First-principles data

compound & symmetry & system & theory & result \\
\hline
BiCa3BaTe2Br & Immm, no. 71 & - & HSE06 & Γ-point frequency of the computational cell's topmost phonon branch 165.4 cm-1; E_mix (ref. Ba4BiTe2Br and Ca4BiTe2Br, both I4/mmm) 39.48 meV per atom \\
AgPtSrGe2 & F222, no. 22 & - & MACE-MPA-0 (machine-learned potential) & Γ-point frequency of the computational cell's topmost phonon branch 180.1 cm-1 \\
InGaSeS & Pm & - & r²SCAN & Γ-point frequency of the computational cell's topmost phonon branch 400.8 cm-1; E_mix (ref. InGaS2 and InGaSe2, both P21/m) 6.235 meV per atom \\
Ga3AlO6 & Pc, no. 7 & - & PBEsol & Γ-point frequency of the computational cell's topmost phonon branch 727.9 cm-1; E_mix (ref. Ga2O3 and Al2O3, both Pbcn) 2.630 meV per atom \\
Zn2RhLa3 & P4/mmm, no. 123 & - & PET-MAD-S 1.6 (machine-learned potential) & Γ-point frequency of the computational cell's topmost phonon branch 127.3 cm-1 \\
InN & F-43m, no. 216 & - & r²SCAN & Γ-point frequency of the computational cell's topmost phonon branch 573.1 cm-1 \\
Sc2Lu2S4BrCl3 & Fmm2, no. 42 & - & r2SCAN+D3(BJ) & Γ-point frequency of the computational cell's topmost phonon branch 358.6 cm-1; E_mix (ref. LuScS2Br2 and LuScS2Cl2, both Pmm2) 3.075 meV per atom \\
V2O5 & P-1, no. 2 & at 6 GPa & HSE06 & Γ-point frequency of the computational cell's topmost phonon branch 1089 cm-1 \\